DFT results

[PBEsol ΔSCF on r2SCAN geometries] sapphire (aluminium oxide), C–La complex (C_Al–La_Al), charge -1, atom: C with 2 O at 1.36 to 1.38 Å and 1 La at 2.93 Å, part of the defect (remark: such values missed their lab check; less sure, as charge may have moved towards the hole): core-level C 1s binding-energy shift (relative to C on Al's site at charge +1) = -4.74 eV
[r2SCAN ΔSCF on r2SCAN+rVV10 geometries] clean (-111) face of ZrO2 in the monoclinic phase, C atom (in C5HF6O2; bonded to O and 2 C; one of 2 alike) of reacted hexafluoroacetylacetone (enol) (split into C5HF6O2 (on Zr) and H (on O)), coverage 0.75 per nm² (remark: not checked against measurements; other products may be lower; less sure, as electrons probably drifted into a level that the hole pulls down): core-level C 1s binding-energy shift (relative to C bonded to O and 2 C in gaseous Hhfac, a mean over 2 such atoms) = -1.47 eV, final-state (screening) part of the C 1s shift (relative to C bonded to O and 2 C in gaseous Hhfac, a mean over 2 such atoms) = -1.57 eV
[PBEsol ΔSCF on r2SCAN+rVV10 geometries] ruthenium (0001) bearing a complete H adlayer in the fcc positions, C atom (in C12H33HfN4, which has no bond to the surface; bonded to 2 H, N and C; C-N 1.50 Å, C-C 1.51 Å; one of 3 alike) of reacted Hf(NEtMe)4 (turned into C12H33HfN4 (with H from the slab, with no bond to the surface)), coverage 0.63 per nm² (remark: not checked against measurements; other products may be lower; the hole is probably overscreened in this small cell): core-level C 1s binding-energy shift (relative to C bonded to 2 H, N and C in gaseous Hf(NEtMe)4, after adding the adsorbate-free surface's work function) = 0.75 eV
[PBEsol ΔSCF on r2SCAN+rVV10 geometries] α-cristobalite SiO2(101) with 4.9 Q³ silanols/nm², C atom (in C6H18HfN3OZn; bonded to 3 H and N; one of 6 alike) of the adsorbed product of the step Zn-O-H* + Hf(NMe2)4 → Zn-O-Hf(NMe2)3* + HNMe2 (earlier: ZnMe2 binds at O-H and loses Me as CH4, then H2O replaces the grafted group's Me with OH, releasing CH4), coverage 0.61 per nm² (remark: not checked against measurements; the product may have lower forms): core-level C 1s binding-energy shift (relative to C bonded to 3 H and N in gaseous Hf(NMe2)4, a mean over 8 such atoms) = 0.61 eV
[PBEsol ΔSCF on r2SCAN+rVV10 geometries] hydroxyl-covered monoclinic HfO2(001) with a bridging OH density of 7.6 × 10¹⁴ cm⁻², C atom (bonded to H and 2 O) of intact adsorbed HCOOH, coverage 0.95 per nm² (remark: not checked against measurements; at best metastable, as a reacted form is lower; less sure, as electrons probably drifted into a level that the hole pulls down): core-level C 1s binding-energy shift (relative to C bonded to H and 2 O in gaseous HCOOH) = -1.27 eV
[r2SCAN ΔSCF on r2SCAN+rVV10 geometries] (2×1)-reconstructed Si(100) surface with one Si–NH2 and one Si–H per dimer, all Si–NH2 on the same side of the row, C atom (in C4F6; bonded to F and 2 C, and to Si of the surface; one of 2 alike) of reacted hexafluorobutadiene (turned into C4H4F6N2 (with H4N2 from the slab, on Si)), coverage 0.85 per nm² (remark: not checked against measurements; other products may be lower): core-level C 1s binding-energy shift (relative to C bonded to 2 C and F in gaseous C4F6) = -3.15 eV, initial-state part of the C 1s shift (relative to C bonded to 2 C and F in gaseous C4F6) = -0.62 eV, final-state (screening) part of the C 1s shift (relative to C bonded to 2 C and F in gaseous C4F6) = -2.53 eV
[PBEsol ΔSCF on r2SCAN+rVV10 geometries] (0001)-oriented β-Si3N4 with surface concentrations of 6.0 × 10¹⁴ NH2/cm² and 6.0 × 10¹⁴ NH/cm², C atom (in C5H4F3O2, which has no bond to the surface; bonded to H and 2 C) of reacted trifluoroacetylacetone (enol) (split into C5H4F3O2 (with no bond to the surface) and H (on N)), coverage 0.67 per nm² (remark: not checked against measurements; other products may be lower): core-level C 1s binding-energy shift (relative to C bonded to H and 2 C in gaseous Htfac) = -2.83 eV